Computed values

Formula	System	Functional	Remark	Result
low-density amorphous InGaZnO$_{4}$ (5.53 g/cm³)	Zn atom (bonded to 4 O at 1.94 to 2.07 Å), pristine, quenched model 6	r2SCAN with semicore states	such values missed their lab check; a learned potential made the glass	⁶⁷Zn quadrupolar coupling constant C_Q -23.0 MHz
amorphous InZnO_x (In/Zn = 1/5)	Zn atom (bonded to 5 O; 2.54 Å from the defect) at interstitial H (charge -1; as a hydroxyl; nearest metals Zn at 2.4 Å, Zn at 2.5 Å, Zn at 2.5 Å, Zn at 2.5 Å and Zn at 2.6 Å)	r2SCAN meta-GGA	such values missed their lab check; a learned potential made the glass; it may ionize in a larger cell; metals trap two of the electrons, and in HSE06 such forms are almost never as stable as charge +1	⁶⁷Zn quadrupolar coupling constant C_Q 24.9 MHz; electric-field-gradient (EFG) asymmetry η 0.79